DFT results

Compound & Symmetry & System & Theory & Mean atomic volume [Å3/atom] \\
\hline
Mg5Au & R32 & - & LAK & 20 \\
tetragonal Sr2AlTaO6 & No. 123 & (001) plane strained biaxially by +2% & PBEsol & 12 \\